DFT results

r²SCAN predicts that Th7Ni3 [P63mc] has a states at the Fermi level per eV per atom of its element (Th 6d) of 0.90, a states at the Fermi level per eV per atom of its element (Th 5f) of 0.32 and a states at the Fermi level per eV per atom of its element (Ni 3d) of 0.28.
r²SCAN predicts that CoRu5Al6 [No. 71] has a bulk modulus of 203 GPa.